{"compound": "Cd2SiO4", "space_group": "Fddd", "method": "DFT-r2SCAN", "high-frequency dielectric constant ε_∞": 3.67, "lowest Γ-point optical vibrational wavenumber [cm⁻¹]": 72, "maximum phonon frequency ω_max at Γ (with NAC) [cm⁻¹]": 970}
{"compound": "Mn1 Nd2 O6 Rh1", "space_group": "P2_1/c, no. 14", "method": "HSE06, on the structure from r²SCAN", "high-frequency dielectric constant ε_∞": 5.78}
{"compound": "Pb2MgTeO6", "space_group": "Fm-3m", "method": "DFT-HSE06", "high-frequency dielectric constant ε_∞": 4.86, "lowest Γ-point optical vibrational wavenumber [cm⁻¹]": -102, "maximum phonon frequency ω_max at Γ (with NAC) [cm⁻¹]": 789}
{"compound": "thortveitite (scandium disilicate)", "method": "DFT-HSE06", "high-frequency dielectric constant ε_∞": 3.16, "lowest Γ-point optical vibrational wavenumber [cm⁻¹]": 144, "maximum phonon frequency ω_max at Γ (with NAC) [cm⁻¹]": 1232}